First-principles data

formula, symmetry, case, method, remark, result
In5N2PAs2, Cm, "neutral Cu interstitial, 30-atom cell, from the pure elements", DFT (PBEsol), -, E_form 0.61 eV
CrTiHfN3 (chromium titanium hafnium nitride), #156, "(11-20) facet, 6.1 Å thick", DFT (PBEsol), not the ground state, net spin moment 0.33 μ_B/atom
Mo2AlC (molybdenum aluminum carbide), #160, -, r2SCAN+rVV10, -, density of states within about 0.4 eV of the Fermi energy 0.553 states/eV per atom
intermetallic Hf2Co2Zn (010), #71, 10.3 Å thick, DFT (LDA), -, WF 4.44 eV
intermetallic HfCu4Al, #216, "Au incorporated on the Cu sublattice, 1 out of 16", DFT (r2SCAN), -, cell parameter a 6.934 Å; mean dopant–neighbour distance over the 6 closest atoms 2.551 Å; volumetric strain based on volume per atom 2.314 %
YAgTe2 (yttrium silver telluride), #113, -, DFT (r2SCAN), -, G_VRH 22.09 GPa; isotropic Young's modulus in the Voigt–Reuss–Hill (VRH) scheme 56.99 GPa; C11 66.76 GPa; C12 33.10 GPa; C13 36.34 GPa; C33 62.29 GPa
pyrite-type PdN2, Pa-3, "Pt substituting for Pd, 1 in 16", DFT (PBEsol), doubtful, substitution energy -0.01 eV
titanium tritelluride, #11, -, SevenNet-l3i5 (machine-learned potential), doubtful: it includes the strain energy of another functional's geometry, E_f -0.51 eV/atom